A C atom (bonded to 3 H and Al; one of 2 alike) of intact adsorbed AlHMe2 on low-cristobalite SiO2 (101) facet terminated by single silanols at 4.9/nm² (at a coverage of 0.61/nm²) was studied in PBEsol ΔSCF on r2SCAN+rVV10 geometries (remark: not checked against measurements), where its core-level C 1s binding-energy shift (relative to C bonded to 3 H and Al in gaseous AlHMe2) equals -1.04 eV.